Computed values

HSEsol predicts that the (11-20) surface of CdHgSeTe (R3m) (6.7 Å film) has an ionization potential of 5.8 eV.
r2SCAN gives Zn4As7P (P1, #1) a calculated density of 4.944 g/cm3, a mean distance to the closest neighbouring atom of 2.387 Å, an a-axis lattice constant of 5.316 Å, a cell parameter along the b axis of 5.354 Å, a lattice parameter c of 9.641 Å and a P–neighbour distance averaged over the 4 closest atoms of 2.359 Å.
PBEsol gives HfTiGaC (P-3m1) a near-Fermi-level density of states (DOS, window half-width ≈ 0.4 eV) of 0.368 states/eV per atom.
r2SCAN+SOC predicts that Fr2ScAgCl6 (Fm-3m) has a theoretical lowest direct band-gap energy E_dir of 3.818 eV.
mBEEF predicts that a (110) slab of Mg3PdZn (~9 Å thick, indexed on the ordered crystal's axes, outermost Mg replaced by In) has a work function φ of 4.2 eV.
r2SCAN gives CsRb3Ba4As2Sb2 (I4mm, #107) an enthalpy of mixing ΔH_mix from the P4mm end members Cs2Ba2AsSb and Rb2Ba2AsSb of 0.784 meV per atom.
HSE06 gives RuCo (P3m1, #156) (remark: doubtful: the cell isn't fully relaxed) a near-Fermi-level density of states (DOS, window half-width ≈ 0.4 eV) of 0.472 states/eV per atom, a spin polarisation of the electronic states near the Fermi level of -16.89 % and a largest single-site spin moment (m_max) of 2.307 Bohr magnetons.
PBEsol predicts that CsTlTe (P3m1, #156) has a mh* (harmonic average over directions) of 0.879 m_e, a shear modulus (VRH average) of 5.37 GPa, a Young's modulus (Voigt–Reuss–Hill average) of 14.38 GPa, a second-order elastic constant C11 of 24.05 GPa and a second-order elastic constant C12 of 9.29 GPa.